r²SCAN run on Cs3Na3Se4Cl2 in P-62m finished: volume = 34.4 Å³ per atom
GGA-PBE run on orthorhombic TiH6B in Pban finished: volume = 6.2 Å³ per atom
r²SCAN run on tetragonal Ru2SrBaO6 in I4/mmm finished: volume = 12.6 Å³ per atom
GGA-PBE run on cubic Ti2BeO4 in F-43m finished: volume = 9.4 Å³ per atom
r²SCAN+rVV10 run on K2SnBr6 in Pc finished: volume = 35.0 Å³ per atom
r²SCAN run on monoclinic dibarium ferrite (Ba2Fe2O5) in C2 finished: volume = 16.1 Å³ per atom
r²SCAN run on tetragonal Ga2Ir2Cs in I4/mmm finished: volume = 20.7 Å³ per atom
r²SCAN0 run on cubic CsPF6Ar2 in Fm-3m finished: volume = 20.1 Å³ per atom